Calculated properties

With LDA, we obtain for Cs₂Mg₂Br₃I₃ [P6̄m2, No. 187] a calculated widest band gap in the vicinity of the Fermi level of 3.358 eV and a calculated ε(lowest unoccupied) − ε(highest occupied) of 3.358 eV.

With r2SCAN, we obtain for the (112̄0) surface of strontium zinc antimonide (SrZn₂Sb₂) [P3̄m1, No. 164] (film thickness 9.0 Å) a VBM depth below vacuum of 3.92 eV.

Calculations on Si₅C₃Ge₂ [Cm, No. 8] with PBE+D3(BJ) yield a density of states within about 0.4 eV of the Fermi energy of 0.155 states/eV per atom.

With PBE, we obtain for the (100) surface of HfZrO4 [P21] (15.3 Å film) a VBM depth below vacuum of 7.23 eV.

With PBE0@PBE, we obtain for an α-GaN(101̄0) slab (film thickness 5.6 Å) a calculated band gap of 3.64 eV. When bulk GaN (2H, P63mc) is measured, the band gap is 3.4 eV.

With r2SCAN, we obtain for Ga₂AlAs₂Sb [P3m1, No. 156] a calculated band gap of 0.27 eV.

With r2SCAN, we obtain for the neutral Al vacancy (V_Al) in ZnCdGaAl₃O₈ [R3m, No. 160] (28-atom host supercell, chemical potentials taken from the elemental phases) an E_form of 12.13 eV.

With SevenNet-l3i5 (machine-learned potential), we obtain for the (100) surface of cadmium zinc oxide (CdZnO₂) [Pmn2₁, No. 31] (film thickness 5.1 Å) a surface formation energy of 0.74 J/m^2.